{"compound": "wurtzite AlN", "space_group": "#186", "system": "vanadium atom occupying an Al lattice site, charge -1, spin 3/2, about C1 symmetry, nucleus: Al with 4 N at 1.83 to 1.91 Å, 3.11 Å from the atom with the most spin", "method": "DD-PBE0 on HSE06 geometries", "²⁷Al quadrupolar coupling constant [MHz]": -5.33, "∫(ρ↑ − ρ↓) dV over the atom's Voronoi cell [electrons]": 0.029}
{"compound": "alpha-Al2O3", "space_group": "#167", "system": "pair made of an O self-interstitial and a Ge atom occupying an Al lattice site, charge 0, spin 1/2, about C1 symmetry, nucleus: Al with 6 O at 1.82 to 2.13 Å, 1.85 Å from the atom with the most spin", "method": "HSE06", "remark": "this charge is never the stable one", "²⁷Al quadrupolar coupling constant [MHz]": -9.03, "asymmetry of the EFG tensor": 0.88, "∫(ρ↑ − ρ↓) dV over the atom's Voronoi cell [electrons]": -0.005, "s-orbital spin population in the atom's PAW sphere [electrons]": -0.002, "spin-up minus spin-down p occupation in the atom's PAW sphere [electrons]": -0.003, "d-projected spin magnetization within the atom's PAW sphere [electrons]": -0.001}